Calculated properties

| Formula | Space group | Case | Functional | Density of states within about 0.2 eV of the Fermi level [states/eV per atom] |
|---|---|---|---|---|
| (10-10) NbTiSi surface | P-62m | 17.6 Å slab | HISS+SOC | 0.336 |